## bare TiN(100), reaction SiH3(nBu) → SiH2(nBu)* + H* (SiH3(nBu) = butylsilane), 1.16 nm² cell
RPBE//r²SCAN+rVV10 results
remark: r2SCAN+rVV10 missed its lab check on barriers
activation barrier (from the adsorbed state): 0.79 eV
transition-state energy (relative to the separated reactants): 1.32 eV

## α-quartz SiO2, defect pair of Si-site Ge and O-site N (GeSi–NO), charge 0, spin 1/2, about C1 symmetry, nucleus: Si with 3 O at 1.60 to 1.61 Å and 1 N at 1.71 Å, 1.71 Å from the atom with the most spin
HSE06 results
net spin on the atom (in its Voronoi cell): 0.008 electrons
net s spin on the atom (in its PAW sphere): -0.004 electrons
net p spin on the atom (in its PAW sphere): -0.007 electrons
net d spin on the atom (in its PAW sphere): 0.007 electrons

## H-covered Ge(110), reaction SiH3(g) + H* → SiH4(g) (abstraction by a radical) at a surface Ge atom, 1.36 nm² cell
rev-vdW-DF2//r²SCAN+rVV10 results
remark: r2SCAN+rVV10 missed its lab check on barriers; no saddle was found; the barrier from the intact adsorbed state is unknown
overall barrier (largest rise from any state to a later one, desorption included): 0.15 eV

## amorphous In-Ga-O with In:Ga = 1:2, O atom (bonded to 2 In and 1 Ga; 3.51 Å from the defect) at an O vacancy (charge +2; the missing O was bonded to 1 In and 2 Ga; nearest metals Ga at 1.8 Å, Ga at 2.2 Å, In at 2.7 Å, Ga at 3.5 Å and Ga at 3.5 Å)
r²SCAN results
remark: such values missed their lab check; a learned potential made the glass; includes a lasting rearrangement of the glass
quadrupole coupling C_Q of ¹⁷O: 4.91 MHz
field-gradient asymmetry η: 0.48

## B3 AlP, Al-site Y (YAl), neutral charge state, defect density 1×10²⁰ cm⁻³
r²SCAN + T-matrix and Boltzmann transport results
remark: this method missed its lab check
mean phonon-defect scattering rate (1 THz): 0.82 ns⁻¹
mean phonon-defect scattering rate (1.5 THz): 11 ns⁻¹
mean phonon-defect scattering rate (2 THz): 480 ns⁻¹
mean phonon-defect scattering rate (3 THz): 85 ns⁻¹
mean phonon-defect scattering rate (4 THz): 100 ns⁻¹
mean phonon-defect scattering rate (6 THz): 74 ns⁻¹

## wurtzite GaN with Ca on 16.7% of the cation sites and Ti on 16.7% of the cation sites, (0001) film at 0% biaxial strain, one quasi-random Ga32Ca8Ti8N48 cell, single domain
PBEsol results
remark: not checked against measurements
piezoelectric constant e33: 1.15 C/m²
piezoelectric constant e31: -0.47 C/m²
piezoelectric constant e15: -0.27 C/m²
piezoelectric constant e31,f of a clamped film: -1.00 C/m²

## antipolar orthorhombic ZrO2 (space group Pbca) in which yttrium and germanium substitute for 6.25% and 3.12% of the cations, respectively, and 1.56% of the oxygen sites are left empty to compensate, stress-free, Zr29Y2GeO63 SQS supercell, one configuration
PBEsol results
remark: not checked against measurements
shortest edge of the pseudocubic cell: 5.044 Å
middle edge of the pseudocubic cell: 5.071 Å
longest edge of the pseudocubic cell: 5.252 Å

## F_i in a-In-Ga-O (In:Ga = 1:1), defect charge -1, fluoride anion with In–F bonds of 2.16 Å and 2.28 Å
r²SCAN results
remark: a learned potential made the glass
highest harmonic wavenumber of the defect's atoms, with the host held: 358 cm-1
Bader charge of that F: -0.81 e

## Ag_3 cluster on monolayer WSe2, lowest-energy structure found, unreacted with the surface
rev-vdW-DF2 results
remark: the same calculation in r2SCAN+rVV10 missed its lab check; a cluster changed between flat and heaped in this method
binding energy per atom against isolated adatoms (positive if bound): 0.72 eV
energy to detach one atom as an isolated adatom: 0.93 eV
energy per atom relative to the bulk metal: 1.46 eV
binding energy per atom against free atoms (positive if bound): 1.30 eV

## atomic Al adsorbed on Al-terminated θ-CuAl2(001) precovered with 10.9 Al per nm², surface cell area 1.46 nm²
rev-vdW-DF2 results
remark: an adsorbed state may be short-lived
net Bader charge on the adsorbate: 0.18 e
work function change on adsorption: 0.04 eV
highest harmonic wavenumber of the adsorbate: 195 cm-1

## O at the coincidence interface of Cu(111) with bcc Ta(110), one solute atom per 0.78 nm², matched at 14:10 surface cells, rotated by 10.2°, Ta strained by 3.1% and -2.7%
RPBE results
remark: the same calculation in r2SCAN missed its lab check; an idealized interface, with no sites tried inside the Ta; the conductor would break within itself first
Rice-Wang change in the work of separation per solute atom (negative if embrittling) (solute on the Cu fracture surface): 2.21 eV

## N on O's site in amorphous In-Ga-Zn oxide (In:Ga:Zn = 5:1:6), at an O site originally bonded to Zn at 1.91 Å, Zn at 1.93 Å, Zn at 1.94 Å, Zn at 1.98 Å
DD-PBE0 results
remark: a learned potential made the glass; not checked against measurements, and a related check on crystals missed; one site in one model
reaction energy of filling the O vacancy (negative if favourable) (from ½N2, charge 0 when empty and -1 when filled, Fermi level at the conduction band minimum): 0.50 eV
reaction energy of filling the O vacancy (negative if favourable) (from ½N2, charge +2 when empty and -1 when filled, Fermi level at the conduction band minimum): -0.35 eV

## amorphous indium gallium zinc oxide with an atomic ratio of In:Ga:Zn = 1:2:1, O atom (bonded to 3 Ga; 2.72 Å from the defect) at interstitial H (charge -1; as a hydroxyl; nearest metals Ga at 2.3 Å, Zn at 2.3 Å, In at 2.6 Å, Ga at 2.8 Å and Ga at 3.0 Å)
LAK on r²SCAN geometries results
remark: such values missed their lab check; a learned potential made the glass; it may ionize in a larger cell; metals trap two of the electrons, and in HSE06 such forms are almost never as stable as charge +1
quadrupole coupling C_Q of ¹⁷O: 5.53 MHz

## amorphous Ga-Zn-O with Ga:Zn = 1:1, Ga atom (bonded to 4 O; 3.44 Å from the defect) at an O vacancy holding one H (charge -1; as H on metal; the missing O was bonded to 2 Ga and 2 Zn; nearest metals Zn at 1.9 Å, Ga at 2.1 Å, Ga at 2.1 Å, Zn at 2.2 Å and Zn at 3.2 Å)
LAK on r²SCAN geometries results
remark: such values missed their lab check; a learned potential made the glass; metals trap two of the electrons, and in HSE06 such forms are almost never as stable as charge +1
quadrupole coupling C_Q of ⁷¹Ga: 16.0 MHz

## amorphous In-Zn-O with In:Zn = 1:3, O atom (bonded to 2 In and 2 Zn; 2.57 Å from the defect) at interstitial H (charge -1; as H on metal; nearest metals In at 2.0 Å, In at 2.1 Å, Zn at 2.4 Å, Zn at 2.6 Å and Zn at 2.7 Å)
r²SCAN results
remark: not checked against measurements; a learned potential made the glass; usually not the lowest form at this charge; without the cell's charged background, about 0.2 eV higher per unit of positive charge; with the core hole its sign may differ
initial-state O 1s binding-energy shift (relative to its element's mean in the defect-free film): 0.04 eV
initial-state O 1s binding-energy shift (relative to the same atom without the defect): -0.12 eV

## SiH2(CH3)2(ads) → SiH2CH3(ads) + CH3(ads) on Co(0001)
RPBE//rev-vdW-DF2 results
remark: the path may rise further; it probably has a faster way to split; only an estimate, as no saddle converged; further bonds break past the saddle; the reactant is unbound in this method, so this means little
activation barrier from the adsorbed reactant: 0.27 eV

## amorphous InGaZnO4 quenched at 270 K/ps, O atom (bonded to 2 In, 1 Ga and 1 Zn; 1.67 Å from the defect) at interstitial H (charge +1; as a hydroxyl; nearest metals Ga at 2.5 Å, Ga at 2.6 Å, Ga at 2.7 Å, In at 2.8 Å and Zn at 2.8 Å)
HSE06 on r²SCAN geometries results
remark: such values missed their lab check; a learned potential made the glass
quadrupole coupling C_Q of ¹⁷O: -4.16 MHz

## [ZrCl3(OH)2(H2O)]⁻(aq), octahedrally coordinated, singlet spin state
ωB97M-V/SMD//B3LYP-D4 with no outer waters results
intrinsic atomic orbital charge on Zr: 1.43 e
mean intrinsic atomic orbital charge per Cl ligand: -0.58 e
mean intrinsic atomic orbital charge per hydroxide ligand: -0.41 e
intrinsic atomic orbital charge on the water ligand: 0.16 e
intrinsic atomic orbital charge on the most positive H: 0.436 e

## SiMe3Cl adsorbed on AlN(0001), with NH2 on three in four of the top Al atoms and NH3 on the rest, coverage 1.00 per nm², intact
r²SCAN+rVV10 results
remark: not checked against measurements; the slab has an unscreened polarization field
adsorption energy (negative if bound): -0.42 eV

## Ru(0001), with a quarter layer of O in hcp hollows (2×2), surface Ru atom (bonded to 9 Ru, and to O of the adsorbate; 1.2 Å below the adsorbate-free surface's top heavy atom) beside intact adsorbed acetone, coverage 0.99 per nm²
r²SCAN on r²SCAN+rVV10 geometries results
Bader charge of Ru (ground state): 0.18 e
Bader charge of Ru (with the core hole, counting its charge): -0.12 e

## ZrCp2Me2 adsorbed on bare Cu(111), non-dissociative adsorption, θ = 1.14 nm⁻²
r²SCAN+rVV10 results
deformation energy of the surface: 0.03 eV
deformation energy of the adsorbate: 0.13 eV
interaction energy of the deformed adsorbate and surface: -1.05 eV
nonlocal dispersion term of the adsorption energy: -0.65 eV

## amorphous HfO2 with 6.7 OH per 100 Å² of surface, bis(cyclopentadienyl)dimethylhafnium adsorbed on a full inhibitor layer of aniline (bound by aniline + OH* → C6H6N* + H2O; 4.2 per nm²), 1.19 nm² supercell
r²SCAN+rVV10 results
remark: one patch of a glass that a learned potential made
shortest distance from the molecule's H to an inhibitor's C: 2.57 Å
height of the precursor's Hf above the undisturbed layer's top heavy atom: 1.6 Å
net Bader charge of the adsorbed molecule: -0.01 e

## atomic C adsorbed on Rh(111) precovered with 6.0 I per nm², 1.01 nm² cell
optB88-vdW//rev-vdW-DF2 results
remark: the same calculation in rev-vdW-DF2 missed its lab check on clean surfaces
formation energy (against CH4(g) and H2(g)): 2.16 eV
change in adsorption energy from the clean surface (positive if weaker): 0.69 eV

## the reaction NbH3Cp2(g) + 43/12 SiH2I2(g) → NbSi2(s) + 19/12 SiI4(g) + 10/3 CH3CCH(g) + 3 H2(g) + 5/6 HI(g)
r²SCAN+rVV10//rev-vdW-DF2 results
remark: this method missed its lab check, putting depositions too far uphill
electronic reaction energy: 4.29 eV
reaction free energy with each gas at 1 bar (200 °C): 1.37 eV
reaction free energy with each gas at 1 bar (300 °C): 0.78 eV
reaction free energy with each gas at 1 bar (400 °C): 0.19 eV

## Al4Ca (I4/mmm), Ca on Al's site, the 4d Al site
RPBE + dilute-defect thermodynamics results
remark: not checked against measurements
effective formation energy at low temperature (stoichiometric crystal): 2.52 eV

## amorphous In-Zn-O with In:Zn = 1:1, In atom (bonded to 5 O; to 6 O without the defect; 2.73 Å from the defect) at an O vacancy (charge +2; the missing O was bonded to 4 In; nearest metals In at 1.8 Å, In at 2.3 Å, In at 2.7 Å, In at 2.7 Å and In at 3.4 Å)
r²SCAN results
remark: such values missed their lab check, which had only other elements; a learned potential made the glass; the structure isn't a minimum in HSE06; includes a lasting rearrangement of the glass
quadrupole coupling C_Q of ¹¹⁵In: 299 MHz
field-gradient asymmetry η: 0.66

## Al–O bond cleavage in Al(OH)F(H2O)-OAl(OH)2(H2O) (a cluster model of Al2O3) by F⁻ in aqueous solution, 3 additional explicit water molecules, 1 M etchant, pathway in which the metal first binds the incoming group
PBE0-D3(BJ)/SMD//B3LYP-D4 results
remark: this method missed its lab check; the change with temperature is unreliable; the metal has fewer neighbors than in many solids, so may react far more easily than its film; the metal may hold too few waters; ωB97M-V's barriers on metals are below measured ones; forms with a further bridge, which can be much lower, were left out
log10 of the Eyring rate per bond in s⁻¹ (80 °C, 1 mol/L of etchant): 8.7

## amorphous indium gallium zinc oxide with an atomic ratio of In:Ga:Zn = 2:1:3, Ga atom (bonded to 4 O at 1.83 to 1.87 Å), melt-quench model no. 2, without defects
r²SCAN results
remark: such values missed their lab check; a learned potential made the glass
quadrupole coupling C_Q of ⁷¹Ga: -8.4 MHz
field-gradient asymmetry η: 0.75

## the reaction CCHCHC* → CHCHC* + C* on Si/Ti-terminated C54-TiSi2(131) (axes a < b < c)
harmonic transition-state theory on optB88-vdW//rev-vdW-DF2 results
remark: the same calculation in rev-vdW-DF2 missed its lab check on barriers; the saddle has no imaginary mode on a rigid slab; the barrier may be too low, as DFT didn't follow the whole path
log10 of the forward rate constant in s⁻¹ (200 °C): -2.5
log10 of the forward rate constant in s⁻¹ (300 °C): 0.2
log10 of the forward rate constant in s⁻¹ (400 °C): 2.2

## clean Si(001)-2×1, with one Ga atom in the nearest like top site that isn't bonded to the site, reaction GeH4(g) → GeH3* + H* (dissociative adsorption) at the two atoms of one dimer (bare Si and bare Si), 2.36 nm² cell
rev-vdW-DF2//r²SCAN+rVV10 results
remark: r2SCAN+rVV10 missed its lab check on barriers
activation barrier (from the adsorbed state): 0.43 eV
transition-state energy (relative to the separated reactants): 0.03 eV
reverse barrier: 2.21 eV
overall barrier (largest rise from any state to a later one): 0.43 eV

## substitutional nitrogen at the O site in the 180° polarization domain wall lying on (010) in Pca2_1 HfO2, tetragonal motif maintained across the boundary, polar layers not offset, defect with charge -1 at (0.25, 0.75, 0.25) in the paraelectric parent cell, O site in 3-fold coordination, 53 Å² of boundary per defect, boundary motion via O ions shifting inside their own cation tetrahedra
r²SCAN on r²SCAN+rVV10 geometries results
remark: not checked against measurements
barrier for the same area of wall without the defect: 0.282 eV

## short-circuited metal-ferroelectric-metal capacitor of P4mm PbTiO3(001) with SrO-terminated SrRuO3(001) as the metal, 13 cation planes thick, ending in TiO2, cubic perovskite SrRuO3 strained to fit the film, abrupt single-domain model, polarity named as it started
TASK on r²SCAN+rVV10 geometries results
remark: not checked against measurements; the film lost most of its polarization as it relaxed; sensitive to spin
out-of-plane electric field in the film (negative if it opposes the polarization): -2.5 MV/cm